{"compound": "reaction Ru(cyclo[CH2CHCHCHCHCH])(cymene)* → Ru(cymene)* + cyclo[CH2CHCHCHCHCH]* on Ru(10-15)", "system": "cymene: p-cymene", "method": "rev-vdW-DF2", "remark": "this method puts whole depositions too far uphill", "reaction energy (each species adsorbed separately) [eV]": -0.61}
{"compound": "the reaction SiH2Br* → SiH2* + Br* on Mo(110)", "method": "r²SCAN+rVV10//rev-vdW-DF2", "remark": "not checked against measurements", "reaction energy (each species adsorbed separately) [eV]": -1.28}